Calculated properties

At the DFT-PBE level, a neutral Ge-on-Se antisite (site 1 of 3) in La3CuGeSe7 [P63] (24-atom cell) shows a mean outward displacement of first-shell atoms from the defect site of -0.022 Å and a max. displacement of host atoms of 0.118 Å.
At the DFT-PBE level, a neutral vacancy (V(Si)) (site 4 of 4) in Si [No. 12] (48-atom cell) shows a mean outward displacement of first-shell atoms from the defect site of -0.525 Å and a max. displacement of host atoms of 1.898 Å.